DFT results

Q: What does PET-OMAD-S (machine-learned potential) give for potassium metazirconate (K2ZrO3) in Pnma (+2.25% shear strain between [001] and [010])?
A: The E_strained − E_unstrained is 0.555 meV atom⁻¹ and the shear stress τ is 0.446 GPa.

Task: estimate the DFT-PBEsol result for HgSSnTe in P4/mmm.
Answer: softest optical mode frequency at q = 0 (negative if unstable) -95.71 cm^-1

Q: What does DFT-PBE give for Hf5N6Zr in P-62m (+0.75% uniaxial strain along [0001])?
A: The lattice constant a is 5.475 Å, the cell parameter along the c axis is 5.500 Å, the density is 12.42 g cm⁻³, the mean nearest-neighbour distance is 2.276 Å, the shortest N–X distance (X in the first shell) is 2.271 Å and the d_max from N to its first coordination shell is 2.303 Å.

Q: What does DFT (LDA) give for CNTaV in P3m1?
A: The ΔEf is -0.85 eV/atom.

Task: estimate the TPSS result for B8FeMo in C2/m.
Answer: density of electronic states g(E) within roughly 0.2 eV on either side of the Fermi level 0.094 states/eV per atom

Q: What does PW91 give for MnFeNi6 in P4/mmm (-2.4% biaxial strain in the (110) plane)?
A: The total magnetic moment per atom is 1.21 μ_B/atom.

Q: What does MACE-MPA-0 (machine-learned potential) give for MnNPV in Cc (-0.8% biaxial strain in the (001) plane)?
A: The cell volume per atom is 11.3 Å³ per atom.

Task: estimate the SCAN result for AlCoCuTi in P4mm.
Answer: cell volume per atom 12.6 Å³ per atom